First-principles data

Calculations on xenotime-type scandium orthoarsenate with HSE06 yield a shear modulus (Hill average) of 75.95 GPa, a Young's modulus (Hill average) of 196.8 GPa, an elastic constant C11 of 265.1 GPa, an elastic constant C12 of 59.72 GPa, an elastic constant C13 of 117.3 GPa and an elastic constant C33 of 368.8 GPa.
With PET-OMat-S (machine-learned potential), we obtain for Ru$_{5}$Ni$_{6}$Co in Immm, #71 a shear modulus (Hill average) of 103.5 GPa, a Young's modulus (Hill average) of 268.9 GPa, a highest zone-centre vibration of the computed cell of 246.8 cm⁻¹, a Poisson's ratio (Hill average) of 0.299, a longitudinal speed of sound in a polycrystal of 5.873 km/s and a transverse speed of sound in a polycrystal of 3.143 km/s.
With MACE-MPA-0 (machine-learned potential), we obtain for TaW$_{3}$N$_{4}$ in C2, #5 a shear modulus (Hill average) of 130.2 GPa, a Young's modulus (Hill average) of 347.0 GPa, a highest zone-centre vibration of the computed cell of 441.2 cm⁻¹, an energy of mixing from WN and TaN in the I41md structure of 1.736 meV/atom, a Poisson's ratio (Hill average) of 0.332 and a longitudinal speed of sound in a polycrystal of 5.716 km/s.
Calculations on NaGeSb in P6$_{3}$mc, #186 with PET-OMat-S (machine-learned potential) yield a shear modulus (Hill average) of 15.12 GPa, a Young's modulus (Hill average) of 38.38 GPa, an elastic constant C11 of 62.19 GPa, an elastic constant C12 of 16.55 GPa, an elastic constant C13 of 14.47 GPa and an elastic constant C33 of 40.04 GPa.
With SevenNet-l3i5 (machine-learned potential), we obtain for TiAu$_{4}$ in I4/m, #87 a shear modulus (Hill average) of 17.85 GPa, a Young's modulus (Hill average) of 51.37 GPa, an elastic constant C11 of 166.9 GPa, an elastic constant C12 of 119.8 GPa, an elastic constant C13 of 131.8 GPa and an elastic constant C33 of 154.0 GPa.
With PET-OMat-S (machine-learned potential), we obtain for V$_{2}$NiSi$_{2}$ in C2/m, #12 a shear modulus (Hill average) of 59.83 GPa, a Young's modulus (Hill average) of 161.6 GPa, a Poisson's ratio (Hill average) of 0.351, a longitudinal speed of sound in a polycrystal of 6.800 km/s, a transverse speed of sound in a polycrystal of 3.260 km/s and an elastic Debye temperature of 466.7 K.
Calculations on Fe2Rh4Pt3 in C2/m with MACE-MPA-0 (machine-learned potential) (remark: not the ground state) yield a shear modulus (Hill average) of 112.1 GPa, a Young's modulus (Hill average) of 291.1 GPa, a highest zone-centre vibration of the computed cell of 203.0 cm⁻¹, a Poisson's ratio (Hill average) of 0.298, a longitudinal speed of sound in a polycrystal of 5.223 km/s and a transverse speed of sound in a polycrystal of 2.801 km/s.
Calculations on CdHgZnS$_{3}$ in P2$_{1}$, #4 with SevenNet-0 (machine-learned potential) yield a shear modulus (Hill average) of 18.14 GPa, a Young's modulus (Hill average) of 49.02 GPa, a Poisson's ratio (Hill average) of 0.351, a longitudinal speed of sound in a polycrystal of 3.830 km/s, a transverse speed of sound in a polycrystal of 1.836 km/s and an elastic Debye temperature of 211.9 K.